Calculated properties

Within PBE0-D3(BJ)//ωB97X-D3(BJ), the gas-phase dissociative ionization e⁻ + V(vinyl)Cl3 → V(vinyl)Cl2 + Cl⁺ + 2 e⁻ (remark: not checked against measurements) is found to have a thermodynamic energy threshold E_thr at 0 K of 16.19 eV.

the Σ17 (223)[1-10] symmetric tilt grain boundary in bcc Nb was studied in r2SCAN meta-GGA, where its minimum Nb-Nb internuclear distance equals 2.51 Å.